Simulation summary

chlorinated (-111)-oriented slab of monoclinic HfO$_{2}$ with 9.2 × 10¹⁴ chlorine atoms per cm², reaction Hf(CNCH3)* + CNCH3(g) → Hf(CNCH3)2* at a top Hf atom (originally bonded to 4 O and 3 Cl), surface unit cell of 1.31 nm² by HSE06-D3(BJ)//r2SCAN+rVV10 (remark: not checked against measurements; a state may be metastable; includes the strain of a crowded layer; may include a rearrangement of the surface) -> reaction energy of the ligand uptake step -0.91 eV
amorphous mixed oxide of indium, gallium and zinc in the atomic proportions 1:2:1, O atom (bonded to 2 Ga and 2 Zn at 1.84 to 2.09 Å), quenched structure 5, no defects by r2SCAN with semicore states (remark: such values missed their lab check; a learned potential made the glass) -> ¹⁷O quadrupolar coupling constant C_Q -2.63 MHz
Ge(100)-(2×1) with one OH and one H coadsorbed on each dimer in a non-alternating arrangement along the row, Cl atom (in Cl3Si; bonded to Si; one of 3 alike) of reacted SiHCl3 (split into Cl3HOSi (with OH from the slab, with no bond to the surface) and H (on Ge)), coverage 0.78 × 10¹⁴ cm⁻² by r2SCAN on r2SCAN+rVV10 geometries (remark: other products may be lower) -> atoms-in-molecules (AIM) charge on Cl in the ground state -0.75 e, final-state partial charge on Cl from Bader analysis, including the charge of the core hole 0.03 e, adsorbate Bader electron gain in the core-hole state (overstates charge transfer) 0.10
Pca2₁ HfO$_{2}$ with 6.25% Y on cation sites, compensated by vacancies on 1.56% of O sites, lattice-matched to the polar phase's (001) plane under -3% biaxial strain, own minimum-energy orientation, cation disorder from a single Hf$_{30}$Y$_{2}$O$_{63}$ SQS by PBEsol (remark: not checked against measurements) -> pseudocubic short-axis length 4.882 Å, second-longest pseudocubic lattice parameter 5.084 Å, longest cell edge in the pseudocubic setting 5.302 Å
Co in Fm-3m, Mn on one Co site paired with F displaced from the center of a second, vacant Co site, 108-site cell, d$_{pair}$ = 4.25 Å, site-to-site distance 3.51 Å, no host neighbors in common, CN(F–Co) = 4 by PBEsol on rescaled r2SCAN geometries (remark: the same calculation in r2SCAN missed its lab check on indium's pairs in Cu and Ag; may include binding to the vacancy beside F) -> binding energy E$_{b}$ (positive values indicate an attractive interaction) -0.018 eV
interstitial Ti in p-OSG (SiCOH), CH3/Si = 2/3, charge q = 0, average of all cells by HSE06 on r2SCAN geometries (remark: not checked against measurements; the glass is a bond-switching model; charge or spin leaves the guest in some cells; a lower path may be missing; a saddle is unconfirmed) -> E$_{m}$ (10 Å, from lowest-energy site) 2.95 eV
SiO$_{2}$ on 4H-SiC(0001) and (000-1), Si atom (bonded to 3 C at 1.84 to 1.85 Å and 1 F at 1.84 Å; bonded to the added F; 0.9 Å into the 4H-SiC from the interface at the Si face (0001) of 4H-SiC) at an O vacancy with added F (charge +1; 0.9 Å into the amorphous SiO2 from the interface at the Si face (0001) of 4H-SiC) in a stack by HSE06 ΔSCF (remark: atoms' shifts narrowly missed their lab check; one small model of the interface; the frozen core made Si's shifts 12% too large in test molecules) -> Si 2p core-level shift relative to the same atom in the defect-free structure 1.33 eV
an O vacancy in amorphous InGaZnO4 of low density (5.24 g/cm³), mean over sites by HISS (remark: a learned potential made the glass; not checked against measurements) -> (0/2+) CTL below the CBM 0.47 eV
diamond cubic Si in Fd-3m, S on Si's site next to interstitial O, in its lowest form at each charge by r2SCAN -> lowest principal value of the defect elastic dipole, q = +2, Fermi energy at the valence-band maximum (expansion positive) 1.6 eV, middle principal elastic dipole moment at charge +2, Fermi level at VBM (sign convention: positive expands the crystal) 2.8 eV, largest eigenvalue of the defect force-dipole tensor at charge +2, with the Fermi level at the valence band edge (positive when the defect expands the lattice) 15.9 eV
the reaction cyclo[CCHCHCHCHCH]* → cyclo[CCCHCHCHCH]* + H* on Ru/Si-terminated CsCl-type RuSi(110) precovered with 12.3 Si per nm², 0.97 nm² cell by RPBE//rev-vdW-DF2 (remark: not checked against measurements; the surface itself rearranges) -> reaction energy relative to isolated adsorbed species, without coadsorbate interactions -0.32 eV
NH$_{3}$* + Br* → NH$_{2}$* + HBr* reaction on the (131) facet of C54-phase TiSi$_{2}$ (Si/Ti-terminated, a < b < c) by r2SCAN+rVV10//rev-vdW-DF2 (remark: not checked against measurements) -> reaction energy relative to isolated adsorbed species, without coadsorbate interactions 1.84 eV
CH2NH adsorbed on Al-terminated Ni2Al3(10-11) by r2SCAN+rVV10//rev-vdW-DF2 (remark: the same calculation in rev-vdW-DF2 missed its lab check) -> adsorption energy, with more negative values meaning stronger binding -2.80 eV, reaction energy to form it from the gases CH$_{4}$, NH$_{3}$ and H$_{2}$ -0.12 eV
Al$_{3}$YN$_{4}$ in Cm, substitutional Ce on the Y site, ordered alloy by r2SCAN -> number of unpaired electrons in the +1 charge state 0.0, number of unpaired electrons in the 0 charge state 1, μ_Ce in the PAW sphere at defect charge state q = 0 0.75 μB
pristine GaN (10-10) facet, surface Ga atom (bonded to 3 N, and to Cl of the adsorbate; level with the adsorbate-free surface's top heavy atom) beside reacted HCl (split into Cl (on Ga) and H (on N)), coverage 1.01 × 10¹⁴ cm⁻² by r2SCAN on r2SCAN+rVV10 geometries (remark: other products may be lower) -> atoms-in-molecules (AIM) charge on Ga in the ground state 1.63 e, final-state partial charge on Ga from Bader analysis, including the charge of the core hole 1.95 e
ZrHfO$_{4}$ in Pc, substitutional La on the Zr site adjacent to substitutional Ta on the Hf site, alloy with ordered site occupancies, energetically preferred defect structure taken separately for each charge by DD-r2SCAN (remark: the supercell may bias an open shell's anisotropy; not checked against measurements) -> lowest principal value of the defect elastic dipole, q = -1, Fermi energy at the valence-band maximum (expansion positive) 11.8 eV, middle principal elastic dipole moment at charge -1, Fermi level at VBM (sign convention: positive expands the crystal) 18.3 eV, largest eigenvalue of the defect force-dipole tensor at charge -1, with the Fermi level at the valence band edge (positive when the defect expands the lattice) 23.3 eV
monolayer of Al$_{2}$SeTe$_{2}$ adopting the α-In$_{2}$Se$_{3}$ structure, layer sequence Te–Al–Te–Al–Se from top to bottom, polar form = fourfold metal below, reversed form = fourfold metal above, evaluated at the polar form's lattice by PBEsol (remark: not checked against measurements) -> electrostatic potential jump across the slab, top minus bottom vacuum 1.625 V
Mg6 cluster on Ag(111), without surface reaction by PBEsol (remark: the same calculation in r2SCAN+rVV10 missed its lab check) -> heaped or upright minus flat-lying energy difference 0.24 eV
an α-In2Se3-type monolayer of Al2Se2Te (Se-Al-Te-Al-Se from the bottom), relaxed from a polar start, fourfold metal below and sixfold above by LDA (remark: not checked against measurements; another form is lower than the polar one) -> valence band maximum with respect to the top-surface vacuum level -5.607 eV, energy of the conduction band bottom with the top-side vacuum level set to zero -5.184 eV
wurtzite ZnO in P6$_{3}$mc, substitutional Pt on the Zn site, charge -1, spin 1/2, about Cs symmetry, nucleus: Pt with 3 O at 2.04 to 2.29 Å and 2 Zn at 2.67 to 2.68 Å, part of the defect and with the most spin by r2SCAN on HSE06 geometries -> Voronoi spin population of the atom 0.571 electrons
the reaction CH3OH* → CH3* + OH* on Al/Cu-terminated θ-CuAl2(101) by RPBE//rev-vdW-DF2 (remark: not checked against measurements) -> reaction energy relative to isolated adsorbed species, without coadsorbate interactions -1.32 eV
α-cristobalite SiO$_{2}$(101) slab bearing 4.9 single silanols (≡Si-OH) per square nanometer of surface, band of the antisymmetric Hf-Cl stretch of Cl bonded to Hf (mixed with the skeletal bend at Si bonded to four O; 2 modes per cell) at the reacting site after the step Si-O-H* + HfCl4 → Si-O-HfCl3* + HCl (earlier: SiCl4 binds at O-H and loses Cl as HCl, then H2O replaces the grafted group's Cl with OH, releasing HCl (three times)), 1.6 nm² supercell by PBEsol (remark: such values missed their lab check in r2SCAN+rVV10; the product may have lower forms; less sure, as it couples to atoms that were held) -> intensity-weighted mean harmonic frequency 333 1/cm
amorphous HfF4, ligand transfer F* + BBr3 → Br* + BFBr2, which hands Br to a top Hf atom (originally bonded to 6 F), 1.39 nm² cell by RPBE//r2SCAN+rVV10 (remark: r2SCAN+rVV10 missed its lab check on barriers; one site of one small amorphous model) -> activation barrier relative to the initial state 0.05 eV, saddle-point energy relative to the separated reactants 0.63 eV, reverse reaction barrier with the products still adsorbed 0.30 eV
zircon (ZrSiO$_{4}$), substitutional P on the Si site adjacent to a Zr vacancy, charge -3, atom: P with 4 O at 1.50 to 1.58 Å, part of the defect by HSE06 ΔSCF on r2SCAN geometries (remark: such values missed their lab check, which had only other elements) -> P 2p core-level binding energy shift relative to substitutional P on the Si site in charge state +1 -1.65 eV
Ru(0001)-(1×1)-H with H in all fcc hollows, F atom (bonded to C) of intact adsorbed CF, coverage 0.99 × 10¹⁴ cm⁻² by RPBE ΔSCF on r2SCAN+rVV10 geometries (remark: its lab check passed, but had no case like this; at best metastable, as a reacted form is lower; a bond of the surface opens) -> F 1s binding energy (referenced to the Fermi level, calibrated to one measured line) 685.97 eV